First-principles data

## pristine Ru(0001) compared with an amorphous Si$_3$N$_4$ surface carrying 4.3 NH$_2$ and 4.3 NH groups per nm², initial uptake of tricarbonyl(2,3-dimethylbutadiene)ruthenium after the inhibitor aniline (100 Pa; a full layer wherever it stays), precursor at 10 Pa
transition-state theory on r²SCAN+rVV10 (no better than guessing on published processes) results
remark: this method missed its lab check on sticking probabilities; first steps on ideal surfaces, not a film's selectivity; one patch of a glass that a learned potential made; the slab has a lower form; this approach missed its lab check on selectivity; uptake on Ru(0001) may be too high
lg of the substrate-to-substrate uptake rate ratio, Ru(0001) divided by Si$_3$N$_4$, T = 150 °C: 17.0
lg of the substrate-to-substrate uptake rate ratio, Ru(0001) divided by Si$_3$N$_4$, T = 250 °C: 14.6
lg of the substrate-to-substrate uptake rate ratio, Ru(0001) divided by Si$_3$N$_4$, T = 350 °C: 12.9